Computed values

Calculations on CuSb6O8(SO4)2 (P-1) with r²SCAN+rVV10 shifted to the HSE06 gap yield a lowest photon energy with direct absorption coefficient α_dir ≥ 1 μm⁻¹ of 2.94 eV, a computed E_onset − Eg of 0.03 eV, a lowest photon energy with direct absorption coefficient α_dir ≥ 10 μm⁻¹ of 5.74 eV, an absorption coefficient at 589 nm from direct transitions of 0.00 per μm and a theoretical maximum power conversion efficiency of a 0.5 μm thick solar cell from direct absorption of 5.3 %.
With r²SCAN shifted to the HSE06 gap, we obtain for Mg3Si2As4 (C2/c) a principal refractive index at 589 nm (22° from a) of 4.04, an index of refraction along b at a wavelength of 589 nm of 4.40 and a n at 589 nm along the indicatrix axis 11° from the crystallographic c axis of 4.49.
Calculations on PbBi2Te2Se2 (R-3m) with r²SCAN+rVV10 yield a mean Bader charge on lead atoms of 0.94 e, a mean Bader charge on bismuth atoms of 0.89 e, a mean Bader charge on tellurium atoms of -0.45 e and a mean Bader charge on selenium atoms of -0.91 e.
With r²SCAN+rVV10, we obtain for Cs₃CeU₂S₆ (cesium cerium uranium sulfide) (C2/m, No. 12) a 5p orbital population per Cs atom (occupied states) of 6.0, a centre of gravity of the occupied Cs 5p states with respect to the top of the valence band of -10.22 eV, a 5d orbital population per Ce atom (occupied states) of 1.7, a 4f orbital population per Ce atom (occupied states) of 1.2, a centre of gravity of the occupied Ce 4f states with respect to the top of the valence band of -0.62 eV and a 6d orbital population per U atom (occupied states) of 1.9.
With r2SCAN, we obtain for Zr₂CO (R3̄m, No. 166) a 4d-projected local density of states at the Fermi level per eV per zirconium atom of 0.43, a 2p-projected local density of states at the Fermi level per eV per carbon atom of 0.061 and a 2p-projected local density of states at the Fermi level per eV per oxygen atom of 0.075.
Calculations on HfNbSi (hafnium niobium silicide) (I4/mmm, No. 139) with r2SCAN yield a plasma energy ħω_p of 4.52 eV, a r.m.s. Fermi speed of 5.43 ×10⁵ m/s, an interconnect figure of merit ρλ of 14.5 ×10⁻¹⁶ Ω m², a lowest free-carrier plasma energy of 3.80 eV, a maximum plasma energy ħω_p of 4.84 eV and a ρλ product along the best axis of 13.2 ×10⁻¹⁶ Ω m².
With r2SCAN, we obtain for La₂Au₂In intermetallic (P4/mbm, No. 127) a free-carrier plasma energy without interband screening of 3.74 eV, a lowest of the three principal unscreened plasma energies of 3.29 eV, an energy of the lowest-lying plasmon of 11.04 eV, a −ε1/ε2 at 633 nm of 0.31, a solar absorptance at zero transmittance of 41 % and a visible light transmittance of a 10 nm film of 33 %.
With r²SCAN+rVV10 shifted to the HSE06 gap, we obtain for Pb(SeH)I (P6₃mc, No. 186) a refractive index for 589 nm light polarised normal to the c axis of 2.73 and an index of refraction for c-polarized light (589 nm) of 2.48.
Calculations on NiCo₂O₄ (nickel cobaltite) (Imma, No. 74) with r²SCAN+U yield a mean Bader charge on nickel atoms of 1.33 e, a mean Bader charge on cobalt atoms of 1.51 e and a mean Bader charge on oxygen atoms of -1.09 e.
Calculations on Rb₃Ir₂H₉ (rubidium iridium hydride) (P6₃/mmc, No. 194) with r²SCAN + SOC yield a spin-orbit-induced spin splitting in the valence band of 0.00 meV, a valence-band linear Rashba/Dresselhaus spin-splitting coefficient of 0.00 eV Å, a spin splitting of the conduction band of 0.00 meV and a spin-splitting parameter α of the conduction band of 0.00 eV Å.
With r2SCAN, we obtain for KN₃O₄ (potassium dinitramide) (P2₁/c, No. 14) a second-order elastic constant C46 of -0.3 GPa.
Calculations on SrPd₂Al intermetallic (Pmmn, No. 59) with r2SCAN yield a mean atomic volume of 22 Å3/atom.
Calculations on ScIr₂O₆ (scandium iridium oxide) (P3̄1m, No. 162) with r2SCAN yield a plasma energy ħω_p of 1.66 eV, a r.m.s. Fermi speed of 1.60 ×10⁵ m/s, an interconnect figure of merit ρλ of 29.7 ×10⁻¹⁶ Ω m², a lowest free-carrier plasma energy of 0.45 eV, a maximum plasma energy ħω_p of 2.01 eV and a ρλ product along the best axis of 20.4 ×10⁻¹⁶ Ω m².
With r²SCAN shifted to the HSE06 gap + SOC, we obtain for SrBiCuS₃ (strontium bismuth copper sulfide) (Pnma, No. 62) a computed E_onset − Eg of 0.24 eV, a lowest photon energy with direct absorption coefficient α_dir ≥ 10 μm⁻¹ of 2.09 eV, an absorption coefficient at 589 nm from direct transitions of 11 per μm and a theoretical maximum power conversion efficiency of a 0.5 μm thick solar cell from direct absorption of 25.7 %.
Calculations on YSc₃ intermetallic (P6̄m2, No. 187) with r2SCAN yield an avg. Bader vol. (Y) of 31.9 Å3 and an avg. Bader vol. (Sc) of 23.6 Å3.
Calculations on Ca₂Au₃Zn₆ intermetallic (P6̄2m, No. 189) with r2SCAN yield a lightness in the CIE L*a*b* color space of 89, an a* (CIELAB colour) of 1, a CIELAB yellow-blue coordinate b* of 2 and a chroma C* of 3.
With r2SCAN, we obtain for BaSr(CN₂)Br₂ (Cm, No. 8) a nearest-neighbour C–N distance of 1.23 angstrom, a nearest-neighbour Sr–N distance of 2.64 angstrom, a nearest-neighbour Ba–N distance of 2.77 angstrom, a nearest-neighbour Sr–Br distance of 3.18 angstrom and a nearest-neighbour Ba–Br distance of 3.22 angstrom.
Calculations on YPd₄Au₂ intermetallic (I4/mmm, No. 139) with r2SCAN yield a dip position in the reflection spectrum of 460 nm and a reflectance R(λ_dip) of 49 %.
With r2SCAN, we obtain for HfNb3(PO4)6 (R3) a net spin magnetisation including spin-orbit coupling of 0.99 μB per formula unit.
Calculations on HfZr₄Ru intermetallic (C2/m, No. 12) with r2SCAN yield a computed band gap of 0.0 eV.
Calculations on KLu₅S₈ (potassium lutetium sulfide) (C2/m, No. 12) with r²SCAN+rVV10 shifted to the HSE06 gap yield a lowest photon energy with direct absorption coefficient α_dir ≥ 1 μm⁻¹ of 3.33 eV, a computed E_onset − Eg of 0.39 eV, a lowest photon energy with direct absorption coefficient α_dir ≥ 10 μm⁻¹ of 3.94 eV, an absorption coefficient at 589 nm from direct transitions of 0.00 per μm and a theoretical maximum power conversion efficiency of a 0.5 μm thick solar cell from direct absorption of 1.7 %.
With r2SCAN, we obtain for TiRh₅ intermetallic (Cmmm, No. 65) a mean Bader charge on titanium atoms of 1.56 e and a mean Bader charge on rhodium atoms of -0.31 e.
With r2SCAN, we obtain for LuSi (lutetium monosilicide) (Cmcm, No. 63) a 5d-projected local density of states at the Fermi level per eV per lutetium atom of 0.63, a 4f-projected local density of states at the Fermi level per eV per lutetium atom of 0.003 and a 3p-projected local density of states at the Fermi level per eV per silicon atom of 0.15.
With r2SCAN, we obtain for HfFe₂P₂ (hafnium iron phosphide) (P3̄m1, No. 164) an absorption cross section per unit volume of a small sphere in water from 400 to 700 nm of 16 μm²/μm³ and an absorption cross section per unit volume of a small sphere in water from 700 to 1350 nm of 5.5 μm²/μm³.